{"compound": "α-cristobalite SiO2(101) slab terminated by 4.9 single Si–OH groups per nm² of surface", "system": "etch step (*O)3Ge(OH) + HCl(g) → (*O)3GeCl + H2O(g) (HCl replacing OH; Ge in place of the reacting Si atom), 1.63 nm² cell", "method": "r2SCAN+rVV10", "Δμ⊥ per cell (outward positive, post-step minus pre-step surface, any gas product gone) [e Å]": 0.12}
{"compound": "InGaZnO4 (amorphous, low density, 4.75 g/cm³)", "system": "O atom (neighbours Ga at 1.81 Å (which has 3 O), Ga at 1.89 Å (4 O), In at 2.20 Å (5 O); 3.29 Å from the defect) at an O vacancy (charge +1; the missing O was bonded to 2 In and 1 Ga; nearest metals In at 1.8 Å, Ga at 2.0 Å, Zn at 3.0 Å, In at 3.1 Å and Ga at 3.4 Å)", "method": "DFT (r2SCAN)", "remark": "not checked against measurements; a learned potential made the glass; this form is never the stable one in HSE06", "A_iso(¹⁷O) [MHz]": -24.8, "¹⁷O hyperfine coupling Axx (smallest-magnitude principal value) [MHz]": -12.1, "¹⁷O hyperfine principal value (intermediate in magnitude) [MHz]": -12.4, "¹⁷O HFC tensor principal value of greatest magnitude [MHz]": -49.9}